Simulation summary

monoclinic BiSbTe₃ (#10), Zn at the Bi position, an ordered alloy / r2SCAN+rVV10 / Bader charge of the Zn atom in charge state -1 0.56 e
δ-phase ZnCl₂(100), top Zn atom (originally bonded to 4 Cl) carrying 2 Me2amd (the surface has 2 Cl fewer; Me2amd = N,N'-dimethylacetamidinate), 1.82 nm² cell / r2SCAN+rVV10 (remark: a state may be metastable) / q_Bader(Zn) 1.22 e / combined Bader charge of the ligands -1.03 e / distance the Zn atom is displaced outwards 0.56 Å / shortest zinc–surface bond length 2.35 Å / remaining surface coordination of the Zn atom, ligands excluded 2
tetragonal ordered AlSb₀.₅As₀.₅ (#115), interstitial Zn, an ordered alloy / r2SCAN+rVV10 / Bader charge of the Zn atom in charge state +2 0.53 e / Bader charge of the Zn atom in charge state +1 0.20 e / Bader charge of the Zn atom in charge state 0 -0.10 e
clean GaSb (110), reaction Zn (adatom) + Ga (top layer) → Zn (top layer) + Ga (adatom) (incorporation of an adatom), 1.58 nm² cell / r2SCAN+rVV10 (remark: includes a rearrangement of the surface) / Bader charge of Zn as an adatom 0.18 e